First-principles data

r²SCAN gives Ba2SrCu6Al3 (C2/m) a mean bond length at the Ba site for 14-fold coordination of 3.545 Å and a mean bond length at the Sr site for 14-fold coordination of 3.532 Å.